Calculated properties

| Compound | Case | Method | Remark | Barrier height from the adsorbed reactant to the transition state [eV] |
|---|---|---|---|---|
| reaction MoO(PhEt)* → Mo(PhEt)* + O* on Mo(111) | PhEt: ethylbenzene | rev-vdW-DF2 | this method missed its lab check | 0.81 |